crystal, space group, case, method, remark, configurational energy relative to the ordered Pmc21 structure containing 25% unlike pairs [meV atom⁻¹]
Co2 Ge1 Si1 Ti2, Pmc21, ordered Pmc21 structure with 67% unlike-atom pairs, HSE12s, doubtful: it includes the strain energy of another functional's geometry, -2.119